Computed values

| formula | system | theory | average Bader charge of Ti [e] | average Bader charge of Zr [e] | average Bader charge of Hf [e] | average Bader charge of O [e] |
|---|---|---|---|---|---|---|
| Ti-substituted Hf₀.₂₅Zr₀.₇₅O₂ with the tetragonal P42/nmc structure and an Ti cation fraction of 6.25% | fully relaxed, single Zr₂₃Hf₇Ti₂O₆₄ SQS | r2SCAN+rVV10 | 2.33 | 2.70 | 2.74 | -1.34 |